Computed values

Li8PNH2 (I-4); r²SCAN (remark: doubtful: it includes the strain energy of another functional's geometry); energy relative to the composition-weighted average of Li4NH and Li4PH in their I41/a forms 30.73 meV/atom